First-principles data

MgHf2O5 (Cmcm) | HSEsol | calculated smallest direct gap: 6.291 eV
ordered Ge0.75Si0.25 (R3m), (11-20) slab, 6.0 Å film with H-terminated surfaces | DFT (PBEsol) | calculated smallest direct gap: 1.411 eV
BiSb3Se4Te2, neutral Se monovacancy (VSe) (site 2 of 4) in a sheet, 20-atom supercell | HSE06@PBE | electron affinity: 4.34 eV
V2WC3 (P-62c), (10-10) slab, 8.5 Å thick layer | DFT (r2SCAN) | work function: 4.12 eV
SrAl2Si2 (P-3m1) | PET-OMat-S (machine-learned potential) | volume: 22.9 Å³/atom
In3AlP3As (R3m), neutral P vacancy, 32-atom cell | DFT (PBEsol) (remark: doubtful: the moment doesn't fit the electron count, so bands are partly filled on this k-mesh) | net spin moment of the cell: 0.676 μB | largest spin moment on one atom: 0.066 μB
SiO2 (P21), Sb substituting for Si (SbSi) (site 2 of 2), on 1 of 12 sublattice sites | DFT (PBEsol) (remark: doubtful) | substitution energy: 6.24 eV
WSeS (C2/m) | GFN1-xTB (tight binding) | volume: 17.9 Å³/atom